DFT results

crystal; system; theory; result
aqueous [RuF3(H2O)3]⁻; octahedral, singlet; ωB97M-V/SMD//B3LYP-D4 with no outer waters; "intrinsic atomic orbital charge on Ru 0.98 e; mean intrinsic atomic orbital charge per F ligand -0.78 e; mean intrinsic atomic orbital charge per water ligand 0.12 e; intrinsic atomic orbital charge on the most positive H 0.429 e"
aqueous [Ru(C2H7NO)(H2O)4]²⁺; "octahedral, singlet, ligand bound by 1 alcohol OH and 1 amine N, protonated at coordinated alcohol O; ligand, in any protonation state: ethanolamine"; ωB97M-V/SMD//B3LYP-D4 with no outer waters; "intrinsic atomic orbital charge on Ru 0.88 e; intrinsic atomic orbital charge on the ethanolamine ligand 0.46 e; mean intrinsic atomic orbital charge per water ligand 0.17 e; intrinsic atomic orbital charge on the most positive H 0.436 e"
[RuF₃(OH)(H₂O)₂]⁻ anion in water; spin-1/2 octahedral complex; ωB97M-V/SMD//B3LYP-D4 with no outer waters; "intrinsic atomic orbital charge on Ru 1.44 e; mean intrinsic atomic orbital charge per F ligand -0.73 e; intrinsic atomic orbital charge on the hydroxide ligand -0.59 e; mean intrinsic atomic orbital charge per water ligand 0.18 e; intrinsic atomic orbital charge on the most positive H 0.435 e; spin population on Ru 0.88"
[RuF(OH)₃(H₂O)₂]⁻ anion in water; spin-1/2 octahedral complex; ωB97M-V/SMD//B3LYP-D4 with no outer waters; "intrinsic atomic orbital charge on Ru 1.33 e; intrinsic atomic orbital charge on the F ligand -0.76 e; mean intrinsic atomic orbital charge per hydroxide ligand -0.62 e; mean intrinsic atomic orbital charge per water ligand 0.14 e; intrinsic atomic orbital charge on the most positive H 0.433 e; spin population on Ru 0.88"
aqueous-phase [Ru(NH₃)₄(OH)(H₂O)]+; octahedral, spin multiplicity 1; ωB97M-V/SMD//B3LYP-D4 with no outer waters; "intrinsic atomic orbital charge on Ru 0.75 e; mean intrinsic atomic orbital charge per ammonia ligand 0.22 e; intrinsic atomic orbital charge on the hydroxide ligand -0.67 e; intrinsic atomic orbital charge on the water ligand 0.04 e; intrinsic atomic orbital charge on the most positive H 0.416 e"
aqueous species Ru(HO₂)(OH)(H₂O)₄²⁺; "octahedral, triplet, ligand bound by 1 O, protonated at O; ligand, in any protonation state: peroxide"; ωB97M-V/SMD//B3LYP-D4 with no outer waters; "intrinsic atomic orbital charge on Ru 1.58 e; intrinsic atomic orbital charge on the HO2 ligand -0.19 e; intrinsic atomic orbital charge on the hydroxide ligand -0.31 e; mean intrinsic atomic orbital charge per water ligand 0.23 e; intrinsic atomic orbital charge on the most positive H 0.459 e; spin population on Ru 1.34"
[RuF₃(OH)₂(H₂O)]⁻ anion in water; six-coordinate octahedral, total spin 1; ωB97M-V/SMD//B3LYP-D4 with no outer waters; "intrinsic atomic orbital charge on Ru 1.78 e; mean intrinsic atomic orbital charge per F ligand -0.66 e; mean intrinsic atomic orbital charge per hydroxide ligand -0.49 e; intrinsic atomic orbital charge on the water ligand 0.17 e; intrinsic atomic orbital charge on the most positive H 0.442 e; spin population on Ru 1.64"
aqueous species Ru(C₂F₃O₂)(H₂O)₅²⁺; "octahedral, doublet, ligand bound by 1 carboxyl O; ligand, in any protonation state: trifluoroacetate"; ωB97M-V/SMD//B3LYP-D4 with no outer waters; "intrinsic atomic orbital charge on Ru 1.43 e; intrinsic atomic orbital charge on the trifluoroacetate ligand -0.58 e; mean intrinsic atomic orbital charge per water ligand 0.23 e; intrinsic atomic orbital charge on the most positive H 0.457 e; spin population on Ru 0.92"
aqueous species RuO(NH₃)(H₂O)₄²⁺; six-coordinate octahedral, total spin 1; ωB97M-V/SMD//B3LYP-D4 with no outer waters; "intrinsic atomic orbital charge on Ru 1.42 e; intrinsic atomic orbital charge on the ammonia ligand 0.35 e; intrinsic atomic orbital charge on the oxo ligand -0.56 e; mean intrinsic atomic orbital charge per water ligand 0.20 e; intrinsic atomic orbital charge on the most positive H 0.451 e; spin population on Ru 1.14"
aqueous-phase [Ru(C₆H₄O₂)(H₂O)₄]+; "octahedral, doublet, ligand bound by 2 phenolic O; ligand, in any protonation state: catecholate"; ωB97M-V/SMD//B3LYP-D4 with no outer waters; "intrinsic atomic orbital charge on Ru 1.28 e; intrinsic atomic orbital charge on the catecholate ligand -1.07 e; mean intrinsic atomic orbital charge per water ligand 0.20 e; intrinsic atomic orbital charge on the most positive H 0.445 e; spin population on Ru 0.73"
[Ru(C₃H₁₀N₂)(H₂O)₄]3+ (solvent: water); "octahedral, doublet, ligand bound by 2 amine N; ligand, in any protonation state: 1,3-diaminopropane"; ωB97M-V/SMD//B3LYP-D4 with no outer waters; "intrinsic atomic orbital charge on Ru 1.33 e; intrinsic atomic orbital charge on the 1,3-diaminopropane ligand 0.75 e; mean intrinsic atomic orbital charge per water ligand 0.23 e; intrinsic atomic orbital charge on the most positive H 0.458 e; spin population on Ru 0.96"
aqueous species Ru(NH₂OH)₂(OH)(H₂O)₃²⁺; "octahedral, doublet, ligand bound by 2 amine N, protonated at O on N ×2; ligand, in any protonation state: hydroxylamine"; ωB97M-V/SMD//B3LYP-D4 with no outer waters; "intrinsic atomic orbital charge on Ru 1.26 e; mean intrinsic atomic orbital charge per NH2OH ligand 0.30 e; mean intrinsic atomic orbital charge per water ligand 0.19 e; intrinsic atomic orbital charge on the hydroxide ligand -0.43 e; intrinsic atomic orbital charge on the most positive H 0.447 e; spin population on Ru 0.87"